DFT results

Ca2Pt3Ga in R-3m / r2SCAN / formation enthalpy -1.05 eV atom⁻¹
PSZr in #129, ISPIN = 1 / r2SCAN / rigidity modulus 55 GPa / modulus of elasticity 144 GPa
Ca2Y2S5 (calcium yttrium sulfide) in #63 / r²SCAN+rVV10 / ρ_calc 3.27 g cm⁻³ / decomposition energy (negative if stable) 18 meV per atom / cohesive energy of the solid 5.60 eV atom⁻¹
Cs2BaSnI6 in P4/mmm / HSEsol / theoretical E_gap 1.96 eV
Mn4N3 (manganese nitride) in #221 / r2SCAN / max. atomic moment 3.33 μ_B / magnetization 0.02 T / abs(P(EF)) 17 % / ferromagnetic stabilization energy relative to the lowest competing magnetic order -124 meV per magnetic atom
AgPd2SnSe4 (silver palladium tin selenide) in #164 / r2SCAN / incompressibility 82 GPa
UTiSb (uranium titanium antimonide) in #129 / PBE / max. atomic moment 2.53 μ_B / magnetization 0.00 T / abs(P(EF)) 0.0 % / ferromagnetic stabilization energy relative to the lowest competing magnetic order -17 meV per magnetic atom
Cs2BiInCl6 in Fm-3m / r2SCAN / volume 36.3 A^3/atom
SrAuIn in Pnma / r2SCAN / formation enthalpy -0.75 eV atom⁻¹
BaK2MnO9Ru2 in #166 / r²SCAN+U / volume 13.6 A^3/atom
RbVBr3 (rubidium vanadium bromide) in #194 / r2SCAN / max. atomic moment 2.50 μ_B / magnetization 0.00 T / ferromagnetic stabilization energy relative to the lowest competing magnetic order -113 meV per magnetic atom [expt.: ordered moment = 1.53 μB (for V, neutron diffraction)]
K4CrAgAs2 in Pmma / r2SCAN / ρ_calc 3.22 g cm⁻³ / decomposition energy (negative if stable) 48 meV per atom / cohesive energy of the solid 2.33 eV atom⁻¹
Pt2VGa intermetallic in #139 / r2SCAN / max. atomic moment 1.94 μ_B / magnetization 0.00 T / abs(P(EF)) 0.0 % / ferromagnetic stabilization energy relative to the lowest competing magnetic order -55 meV per magnetic atom
Ba3Br2Fe2O5 in #199 / r²SCAN+rVV10 / net magnetization 0.00 μB/atom
Mn2ZnSb2 in P42/nmc / r²SCAN+rVV10 / formation enthalpy -0.09 eV atom⁻¹
RbNiO2 (rubidium nickel oxide) in #122 / r²SCAN+rVV10 / volume 15.6 A^3/atom